Simulation summary

Compound  Symmetry  Case  Method  Result
γ-manganese dioxide  C2/m  temperature: 600 K  r²SCAN+U  phononic part of the thermal conductivity 24 W/(m·K); κL (isotopically pure) 24 W/(m·K); polycrystalline lattice thermal conductivity (100 nm grain size) 16 W/(m·K); lattice thermal diffusivity 6.2 mm²/s; CV/V 3.85 MJ/(m³ K); heat-capacity-weighted anharmonic linewidth (% of frequency) 1.2
monoclinic ordered CuGaSe1.5S0.5  C2  temperature: 300 K  r2SCAN  lattice thermal conductivity κL in the a direction 7.3 W/(m·K); κL,b 6.9 W/(m·K); LTC along the c-axis 6.7 W/(m·K)
monoclinic titanium trisulfide (TiS3)  P2_1/m  temperature: 600 K  r²SCAN+rVV10  lattice thermal conductivity κL in the a direction 3.5 W/(m·K); κL,b 7.3 W/(m·K); LTC along the c-axis 0.94 W/(m·K)
hexagonal CrBeCe3S7  P6_3  temperature: 600 K  r2SCAN  phononic part of the thermal conductivity 1.3 W/(m·K); κL (isotopically pure) 1.3 W/(m·K); polycrystalline lattice thermal conductivity (100 nm grain size) 1.0 W/(m·K); lattice thermal diffusivity 0.71 mm²/s; CV/V 1.85 MJ/(m³ K); heat-capacity-weighted anharmonic linewidth (% of frequency) 3.4
half-Heusler yttrium platinum antimonide  -  temperature: 600 K  r2SCAN  phononic part of the thermal conductivity 2.0 W/(m·K); κL (isotopically pure) 2.0 W/(m·K); polycrystalline lattice thermal conductivity (100 nm grain size) 1.5 W/(m·K); lattice thermal diffusivity 1.1 mm²/s; CV/V 1.73 MJ/(m³ K); heat-capacity-weighted anharmonic linewidth (% of frequency) 2.8
Ti3Sn7O20  Cmmm  at 600 K  r2SCAN  phononic part of the thermal conductivity 7.6 W/(m·K); κL (isotopically pure) 7.7 W/(m·K); polycrystalline lattice thermal conductivity (100 nm grain size) 5.6 W/(m·K); lattice thermal diffusivity 2.3 mm²/s; CV/V 3.28 MJ/(m³ K); heat-capacity-weighted anharmonic linewidth (% of frequency) 3.4
trigonal RhLaTeO6  P-31c  temperature: 300 K  r2SCAN  lattice thermal conductivity κL in the a direction 8.9 W/(m·K); κL,b 8.9 W/(m·K); LTC along the c-axis 6.1 W/(m·K)
triclinic ruthenium tetraphosphide  -  temperature: 600 K  r2SCAN  lattice thermal conductivity κL in the a direction 13 W/(m·K); κL,b 13 W/(m·K); LTC along the c-axis 12 W/(m·K)